DFT results

According to PBEsol, Cs₂SnPbBr₆ (P4/m) has an enthalpy of mixing ΔH_mix from the P4/mbm end members CsPbBr₃ and CsSnBr₃ of 1.436 meV atom⁻¹.